Computed values

formula	space group	case	theory	remark	result
thermal ALD of IrSi on Si-terminated IrSi(011) (axes b < a < c) from Ir(Me-amd)(CO)2, then SiHCl3, then H2	-	doses: 10 Pa for 2 s then 100 Pa for 10 s then 100 Pa for 10 s, with 5 s purges, Me-amd: N,N'-dimethylacetamidinate	a mean-field microkinetic model on RPBE//rev-vdW-DF2 (worse than guessing on published processes)	this model missed its lab check; growth from the precursor alone may be false; the precursor already loosens a ligand as it lands; the model has no sink for the precursor's carbon, so any that stays limits growth; no growth of IrSi; that may be false, as this functional puts deposition too far uphill; not yet steady	net Ir growth per cycle (200 °C) 0.00 atoms/nm²; net Si growth per cycle (200 °C) 0.00 atoms/nm²
amorphous SiO2 surface with an OH density of 4.1 nm⁻²	-	reaction OH* + Si(nBu)(OH)3 → C4H11O3Si* + H2O (Si(nBu)(OH)3 = butyltrihydroxysilane), 1.45 nm² cell	r2SCAN+rVV10	one patch of a glass that a learned potential made; the reference surface relaxed to a lower form; the slab has a lower form	length of the new Si-O bond in the product 1.61 Å; length of the new H-O bond in the product 0.97 Å
polar orthorhombic (Pca21) Hf0.5Zr0.5O2 with Y on 6.25% of the cation sites and Ta on 6.25% of the cation sites	-	(001) film at -2% biaxial strain, one quasi-random Hf14Zr14Y2Ta2O64 cell	r2SCAN+rVV10	-	effective coordination number of Y 6.8; mean bond length of Y 2.238 Å; effective coordination number of Hf 6.8; mean bond length of Hf 2.118 Å; effective coordination number of Zr 6.8; mean bond length of Zr 2.129 Å
O-loss channel forming WO(NH2)⁻ in DEA to gaseous WO2(NH2)	-	-	CCSD(T)//ωB97X-D3(BJ)	not checked against measurements; a ground state's spin is unsure	thermochemical threshold energy at 0 K 6.19 eV
S substituting for Si at the metastable form of the coincidence interface of C54 TiSi2(001) with N-terminated wurtzite AlN(000-1)	-	substituting on the most compressed Si site, one solute atom per 0.79 nm², matched at 4:9 surface cells, rotated by 0.1°, AlN strained by 2.5% and 1.9%, with a the shortest axis and c the longest	r2SCAN	not checked against measurements; an idealized interface, with no sites tried inside the AlN; the clean interface may be only metastable	segregation energy from a substitutional site in bulk TiSi2 (negative if bound) -0.31 eV
Ru(cyclo[CH2CHCHCHCHCH]) adsorbed on Ru(10-11)	-	-	rev-vdW-DF2	-	net Bader charge on the adsorbate -0.38 e; work function change on adsorption (one adsorbate per 0.93 nm²) -1.05 eV; highest harmonic wavenumber of the adsorbate 3047 cm-1
thin Cu2O layer, melted and quenched, on top of an fcc-Cu(100) surface	-	layer of 38 atoms per nm², mean of 2 samples, 102 Å² surface cell	r2SCAN + Boltzmann transport	this method missed its lab check; a learned potential made the layer	diffuseness 1 - p of electron scattering (share of drift momentum lost, 0 if specular) 0.765; added resistivity times thickness per surface of a thick film 8.73 μΩ cm nm
amorphous TiO2 surface with an OH density of 4.1 nm⁻²	-	reaction O-[C6H11]* + HfCl4 → O-HfCl3* + [C6H11]Cl at a full inhibitor layer of 3-hexyne (bound by hexyne + H* → C6H11*; 2.7 per nm²), 1.46 nm² cell	r2SCAN+rVV10	an unconfirmed saddle; one patch of a glass that a learned potential made	reacting C-Cl distance at the transition state 1.76 Å; reacting Hf-O distance at the transition state 2.13 Å; reacting C-O distance at the transition state 1.84 Å; reacting Hf-Cl distance at the transition state 3.70 Å
clean GaN(10-10) surface under +3.0% in-plane strain	-	neutral Mg atom on Ga's site, 1.40 nm² cell	HSE06-D3(BJ)//r2SCAN+rVV10	r2SCAN+rVV10 missed its lab check; a carrier lies partly on the slab's underside; its electronic state is in doubt; may include the trapping of the dopant's carrier	segregation energy from the sixth atomic layer to the top atomic layer (negative if favourable) -1.41 eV; segregation energy from the sixth atomic layer to the second atomic layer (negative if favourable) -0.34 eV; segregation energy from the sixth atomic layer to the third atomic layer (negative if favourable) -0.61 eV; segregation energy from the sixth atomic layer to the fourth atomic layer (negative if favourable) -0.41 eV
amorphous HfO2 surface with an OH density of 6.7 nm⁻²	-	(cyclopentadienyl)tris(dimethylamido)hafnium adsorbed on a full inhibitor layer of 2,2,6,6-tetramethyl-3,5-heptanedione (enol) (bound by Hthd + OH* → C11H19O2* + H2O; 1.7 per nm²), 1.19 nm² cell, gas at 10 Pa	transition-state theory on optB88-vdW//r2SCAN+rVV10	not checked against measurements; one patch of a glass that a learned potential made; with estimated vibrations	log10 of the equilibrium fractional coverage by the intact molecule, ignoring reactions (250 °C) -6.4
reaction [Au(H2O)2]⁺ + NH3 ⇌ [Au(NH3)(H2O)]⁺ + H2O in aqueous solution	-	-	ωB97M-V/SMD//B3LYP-D4 with 12 explicit outer waters	this method missed its lab check; the method's mean absolute error on like measurements is 1.8 log units	log10 of the binding constant at 25 °C 9.2; standard Gibbs energy of reaction at 25 °C -52.3 kJ/mol
gaseous HfOI	-	name: iodooxohafnium	CCSD(T)//ωB97X-D3(BJ)	not checked against measurements	vertical ionization energy 7.43 eV; adiabatic ionization energy 7.42 eV; adiabatic electron affinity 2.20 eV
bare Ir(111)	-	C atom (bonded to H, 2 C and Zr; one of 5 alike) of intact adsorbed ZrCp(NMe2)3, coverage 0.98 per nm²	RPBE ΔSCF on r2SCAN+rVV10 geometries	its lab check passed, but had no case like this; at best metastable, as a reacted form is lower; the hole is probably overscreened in this small cell; a charge-transfer final state, so the main line may lie higher	core-level C 1s binding energy (from the Fermi level, calibrated to one measured line) 284.93 eV
bare Pt(111)	-	reaction MoCl5 → MoCl4* + Cl* at a full inhibitor layer of acetylacetone (enol) (bound by Hacac → C5H7O2* + ½ H2; 2.4 per nm²), less one molecule per cell,, 1.67 nm² cell	optB88-vdW//r2SCAN+rVV10	not checked against measurements; its electronic state is in doubt	activation barrier (from the adsorbed state) 0.28 eV
aqueous conversion of [Zn(C4H5O6)(H2O)4]⁺ (octahedral, singlet, ligand bound by 1 alcohol OH and 1 carboxyl O, protonated at alcohol O, carboxyl O and coordinated alcohol O) to [Zn(C4H5O6)(H2O)5]⁺ (octahedral, singlet, ligand bound by 1 carboxyl O, protonated at alcohol O ×2 and carboxyl O)	-	balanced by liquid water; ligand, in any protonation state: L-tartrate	LC-ωPBE-D3(BJ)/SMD//B3LYP-D4 with no outer waters	not checked against measurements	standard Gibbs energy change at 25 °C 14.5 kJ/mol
reaction Ni(iPr-amd)2* → Ni(CH3CH(CH3)NC(CH2)NCH(CH3)CH3)(iPr-amd)* + H* on Ni/Si-terminated NiSi(111) precovered with 2.6 Si per nm²	-	1.54 nm² cell, iPr-amd: N,N'-diisopropylacetamidinate	optB88-vdW//rev-vdW-DF2	the same calculation in rev-vdW-DF2 missed its lab check on clean surfaces' barriers; the clean surface was searched harder than the layer; it binds differently on the clean surface	energy of the transition state less that on the clean surface, both relative to the gas 1.47 eV
ScAlGe	Cmcm	r2SCAN structure, axes a < c < b	r2SCAN + spin-orbit coupling	-	mean Fermi velocity 6.58 ×10⁵ m/s
amorphous InGaZnO4 (cooled at 270 K/ps)	-	O atom (bonded to 2 In, 1 Ga and 1 Zn; 3.45 Å from the defect) at an O vacancy (charge +2; the missing O was bonded to 2 In and 2 Zn; nearest metals Zn at 1.6 Å, Zn at 1.9 Å, In at 2.5 Å, In at 2.6 Å and Ga at 3.0 Å)	r2SCAN	not checked against measurements; a learned potential made the glass; includes a lasting rearrangement of the glass; without the cell's charged background, about 0.2 eV higher per unit of positive charge; with the core hole its sign may differ	initial-state O 1s binding-energy shift (relative to its element's mean in the defect-free film) 0.33 eV; initial-state O 1s binding-energy shift (relative to the same atom without the defect) -0.02 eV
elementary step CH3C(CH3)NCCHN* → CH3C(CH2)NCCHN* + H* at the Al/Co-terminated (110) surface of CoAl	-	-	optB88-vdW//rev-vdW-DF2	the same calculation in rev-vdW-DF2 missed its lab check	activation barrier from the adsorbed reactant 0.94 eV
CH3C(CH2)CH3* dissociation to CH3C(CH)CH3* + H* over the hexagonal MoSi2(10-11) surface with Si termination	-	-	rev-vdW-DF2	-	C-H distance in the transition state (breaking bond) 1.60 Å; magnitude of the transition state's imaginary frequency (rigid slab) 1038 cm-1; net Bader charge on the adsorbate in the transition state -1.47 e; zero-point correction to the forward barrier -0.16 eV
surface reaction ZnI(ads) + H(ads) → Zn(ads) + HI(ads) on Cu(111)	-	-	harmonic transition-state theory on optB88-vdW//rev-vdW-DF2	the same calculation in rev-vdW-DF2 missed its lab check on barriers; a lower minimum lies just before the saddle; only an estimate, as no saddle converged	log10 of the forward rate constant in s⁻¹ (200 °C, per site at unit coverages) -0.7; log10 of the forward rate constant in s⁻¹ (300 °C, per site at unit coverages) 1.9; log10 of the forward rate constant in s⁻¹ (400 °C, per site at unit coverages) 3.8
zinc oxide	-	interstitial B atom	r2SCAN with HSE06 band edges	a lower state may be missing; a further charge may be stable	highest stable charge 3 e; lowest stable charge 2 e
amorphous In-Ga-Zn-O (In:Ga:Zn = 4:1:1)	-	O atom (bonded to 3 In; 2.96 Å from the defect) at interstitial H (charge +1; as a hydroxyl; nearest metals In at 2.4 Å, In at 2.6 Å, In at 2.7 Å, Zn at 2.7 Å and In at 3.1 Å)	r2SCAN	not checked against measurements; a learned potential made the glass; without the cell's charged background, about 0.2 eV higher per unit of positive charge; with the core hole its sign may differ	initial-state O 1s binding-energy shift (relative to its element's mean in the defect-free film) -0.20 eV; initial-state O 1s binding-energy shift (relative to the same atom without the defect) 0.18 eV
bare TiN(100)	-	butanoic acid adsorbed, 1.16 nm² cell	r2SCAN+rVV10	-	shortest distance from the molecule's O to the surface's Ti 2.18 Å; shortest distance from the molecule's H to the surface's N 1.58 Å; elongation of the molecule's most stretched O-H bond on adsorption 9 %; net Bader charge of the adsorbed molecule -0.14 e